Computed values

Within r2SCAN+rVV10, layered hexagonal (held flat) GaN with Ca on 25% of the cation sites and Ta on 12.5% of the cation sites (stress-free, one quasi-random Ga30Ca12Ta6N48 cell) (remark: not checked against measurements) is found to have a total energy difference with respect to the wurtzite phase of 215.5 meV per formula unit.

Br⁻ production by DEA to gas-phase SbFBr with SbF as the neutral fragment was studied in CCSD(T)//ωB97X-D3(BJ) (remark: not checked against measurements), where its thermochemical threshold at 0 K equals -0.56 eV.

Si–O bond cleavage at Si(OH)2-O in the Si(OH)2O(SiH2O)2 ring (a cluster model of strained SiO2) by H3PO4 in aqueous solution (3 further explicit waters, etchant at 1 mol/L, associative path) was studied in LC-ωPBE-D3(BJ)/SMD//B3LYP-D4 (remark: this method missed its lab check), where its Gibbs free energy barrier at 25 °C (largest rise from the reactants or any preceding minimum) equals 73.6 kJ mol⁻¹ and its base-10 logarithm of the per-bond Eyring rate in s⁻¹ at 25 °C and an etchant concentration of 1 mol L⁻¹ equals -0.1.

An inhibitor layer of benzaldehyde (bound by benzaldehyde → benzaldehyde*) on a-HfO2 (6.7 OH/nm²) (1.19 nm² cell) was studied in optB88-vdW//r2SCAN+rVV10 (remark: r2SCAN+rVV10 missed its lab check on layers' densities and losses; one more molecule would fit; one patch of a glass that a learned potential made; this layer may not form), where its coverage at saturation, defined by site exhaustion or by further molecules gaining over 0.5 eV less than the first equals 1.7 molecules per nm².

Within rev-vdW-DF2, CO adsorbate on the clean (110) surface of molybdenum (coverage 0.89 per nm², intact) (remark: the same calculation in r2SCAN+rVV10 missed its lab check) is found to have a ΔE_ads (negative means binding) of -1.97 eV.

Tetrakis(dimethylamido)hafnium adsorbed on a full inhibitor layer of acetylacetone (enol) (bound by Hacac + OH* → C5H7O2* + H2O; 3.6 per nm²) on a-Al2O3 (7.2 OH/nm²) (1.11 nm² cell) was studied in transition-state theory on optB88-vdW//r2SCAN+rVV10 (remark: not checked against measurements; one patch of a glass that a learned potential made; the slab has a lower form; with estimated vibrations), where its common logarithm of k_des in s⁻¹ for the molecularly adsorbed species leaving intact at 150 °C equals 12.5.

Within r2SCAN+rVV10 with HSE06 band edges + a hydrogenic model with r2SCAN's band mass, a Cl substitutional on Se in rhombohedral InSe (on the 3a site with 3 In neighbours at a mean 2.65 Å, in the growth that favours it most, with chemical potentials relative to the elements of -2.02 eV for Cl and -1.31 eV for Se) (remark: not checked against measurements) is found to have a charge-state 0 formation energy (EF at the VB maximum) of 1.14 eV.

Within HISS, an unsaturated bond on a Si atom bonded to three N atoms, close to the interface of Si3N4 on the polar faces of Al0.25Ga0.75N (1.0 Å into the amorphous Si3N4 from interface 2, the N face, (000-1), of Al0.25Ga0.75N against Si3N4, total charge +1, reaction: Si-H + H on an anion → bare Si + H2) (remark: one path at one site in one model; the bonds that change differ from those named; the end is hardly a minimum; not checked against measurements) is found to have a reverse barrier of 0.04 eV and an energy difference between final and initial states, E_f − Ei of 1.95 eV.

Within r2SCAN+rVV10, a slab of GaN(0001) passivated with OH on ¾ of its uppermost Ga atoms and H2O on the remaining ¼, after one-for-one replacement of OH by Br to a coverage of 2.9 Br/nm² (1.05 nm² cell) (remark: a rebuilt layer, which a real surface needn't reach; the polar slab has an unscreened field; the starting surface has a lower form) is found to have a valence band maximum of the slab's upper half relative to vacuum of -6.73 eV and a vacuum-referenced CBM projected on the upper half of the slab of -3.52 eV.

Within r2SCAN on HSE06 geometries, a Mg substitutional on In in bixbyite In2O3 in #206 (charge +1, spin 1, on the In site with 6 O at a mean 2.19 Å, about C1 symmetry, nucleus: In with 5 O at 2.09 to 2.20 Å, 3.7 Å from the atom with the most spin) (remark: a lower, rearranged state exists) is found to have a ¹¹⁵In nuclear quadrupole coupling constant of -112 MHz and a net spin within the atom's Voronoi cell of -0.004 electrons.

the gas-phase reaction MoOF4 + cyclo[NHSiH2NHSiH2] → MoO(cyclo[NSiH2NHSiH2])F3 + HF (second reactant: a molecular model of a silazane ring of two Si; surface modeled: silicon nitride) was studied in PW6B95-D3(BJ)//ωB97X-D3(BJ) (ωB97X-V for some structures) (remark: not checked against measurements; a structure keeps a stray imaginary mode), where its ΔH‡(298 K) relative to separated reactants on the singlet surface equals 17.7 kJ mol⁻¹.

A Si atom (bonded to 2 O at 1.59 to 1.63 Å and 2 N at 1.72 to 1.78 Å; 2.5 Å from the defect's centre; 1.5 Å into the amorphous Si4O5N2 from the interface) at a Si dangling bond (backed by two N and one O) (charge +1; 1.4 Å into the amorphous Si4O5N2 from the interface) in a stack of Si4O5N2 on Si(001) was studied in r2SCAN ΔSCF on HSE06 geometries (remark: atoms' shifts narrowly missed their lab check; one small model of the interface; the frozen core made Si's shifts 12% too large in test molecules; includes this model's interface dipole), where its silicon 2p core-electron binding energy relative to its average inside the Si with the defect absent equals 4.27 eV.

Within transition-state theory on optB88-vdW//r2SCAN+rVV10, methoxo(methyl)bis(methylcyclopentadienyl)hafnium adsorbed on a full inhibitor layer of (dimethylamino)trimethylsilane (bound by SiMe3(NMe2) → SiC5H14N* + ½ H2; 1.9 per nm²), less one molecule per cell, on pristine Ru(0001) (1.57 nm² cell, gas at 10 Pa) (remark: not checked against measurements; with estimated vibrations) is found to have a log10 θ_mol,eq (fractional, non-reactive) at 250 °C of -3.3.

the gas-phase reaction OCHNCO → NCHO + CO was studied in a collision-limit estimate on ωB97M-V//PBE0-D3(BJ) with Lindemann falloff (remark: not checked against measurements; the products need a change of spin), where its log10 of the upper-bound rate coefficient in s⁻¹ (300 °C, 100 Pa N2 buffer gas) equals -16.0.

A pair made of an interstitial H atom and an O interstitial in ordered Hf0.5Zr0.5O2 in #7 (polar orthorhombic phase, Hf and Zr in alternate (001) planes, charge 0, spin 1/2, about C1 symmetry, nucleus: O with 1 H at 0.99 Å, 1 Hf at 2.14 Å and 2 Zr at 2.22 to 2.39 Å, part of the defect, 2.3 Å from the atom with the most spin) was studied in r2SCAN on HSE06 geometries (remark: this charge is never the stable one), where its ¹⁷O quadrupolar coupling constant CQ equals -4.61 MHz and its net spin within the atom's Voronoi cell equals 0.017 electrons.

Within transition-state theory on r2SCAN+rVV10, the etch step (*CH2)2(*O)SiF + H(g) → (*CH2)(*O)SiF• + *CH3 (H• breaking the Si-C back bond, from the C side; CH2 in place of two of the site's O neighbours) on α-cristobalite SiO2(101) with 4.9 single silanols per nm² (1.63 nm² cell) (remark: this method missed its lab check on barriers; semilocal DFT tends to lower or remove radicals' barriers) is found to have a log10 of the rate per vacant site in s⁻¹ for barrier crossing from the gas phase, 1 Torr and 25 °C of -14.3, a log10 of the rate per vacant site in s⁻¹ for barrier crossing from the gas phase, 1 Torr and 250 °C of -6.0 and a log10 of the rate per vacant site in s⁻¹ for barrier crossing from the gas phase, 1 Torr and 600 °C of -1.5.